Computed values

Within PET-OMat-S (machine-learned potential), neutral antisite phosphorus on the bromine sublattice in Zn2PBr (I-42d, #122) (pure-element reservoirs, 32-atom supercell) is found to have a defect formation enthalpy ΔHf of 2.49 eV.
Within MACE-MPA-0 (machine-learned potential), neutral antisite zinc on the cadmium sublattice (site 1 of 2) in ordered Cd0.75Zn0.25O (Cmmm, #65) (pure-element reservoirs, 32-atom supercell) is found to have a defect formation enthalpy ΔHf of -0.44 eV.
Within LDA, the neutral nitrogen self-interstitial in GaAlBN3 (Cmc21, #36) (pure-element reservoirs, 24-atom supercell) (remark: doubtful: it includes the strain energy of another functional's geometry) is found to have a defect formation enthalpy ΔHf of 1.92 eV.
A neutral indium-site vacancy in ordered In0.5Ga0.5AlS3 (C2/c, #15) (pure-element reservoirs, 40-atom supercell) was studied in r²SCAN, where its defect formation enthalpy ΔHf equals 4.82 eV.
Within PET-OMAD-S (machine-learned potential), a neutral indium-site vacancy (site 3 of 8) in ordered InP0.5As0.375Sb0.125 (Cm, #8) (pure-element reservoirs, 32-atom supercell) is found to have a defect formation enthalpy ΔHf of 3.68 eV.
Within PBEsol, a neutral molybdenum-site vacancy (site 2 of 2) in Mo2Rh3Co3 (P-6m2, #187) (pure-element reservoirs, 24-atom supercell) is found to have a defect formation enthalpy ΔHf of 3.03 eV.
Within vdW-DF-cx, a neutral oxygen-site vacancy (site 2 of 9) in YZr4O9 (P1, #1) (pure-element reservoirs, 28-atom supercell) (remark: doubtful: it includes the strain energy of another functional's geometry) is found to have a defect formation enthalpy ΔHf of 5.93 eV.
Within MACE-MPA-0 (machine-learned potential), neutral antisite selenium on the tellurium sublattice (site 2 of 2) in Ge7S3Se2Te2 (Cm, #8) (pure-element reservoirs, 42-atom supercell) is found to have a defect formation enthalpy ΔHf of -0.29 eV.